Computed values

r2SCAN run on K3GdF6 (space group P21/c, monoclinic) finished: heat of formation = -3.53 eV atom⁻¹
r²SCAN+rVV10 run on Pt2Se3S (space group P-3m1, trigonal) finished: mean net atomic charge of Pt from Bader analysis = 0.26 e, mean net atomic charge of Se from Bader analysis = -0.07 e, mean net atomic charge of S from Bader analysis = -0.31 e
r2SCAN run on half-Heusler CoMnTe finished: CIE L* = 72, colour parameter a* = -3, CIE b* = -4, C*_ab = 5
r²SCAN+rVV10 run on K2LaInI6 (space group R3, rhombohedral) finished: atomic volume = 47.2 A^3/atom